First-principles data

compound & symmetry & case & functional & surface energy per unit area [J m⁻²] \\
\hline
TaSiC2 & R3m & (11-20) surface, 6.4 Å film & DFT (PBE) & 1.80 \\
ordered Ge0.5Si0.5O2(100) surface & P-421m & d_slab = 8.5 Å & DFT (LDA) & 1.50 \\
PbCdPt(100) surface & P4/nmm & d_slab = 11.8 Å & SevenNet-l3i5 (machine-learned potential) & 0.46 \\
ordered InAs0.8Sb0.2(100) surface & I-4m2 & d_slab = 6.6 Å & DFT (PBEsol) & 0.55 \\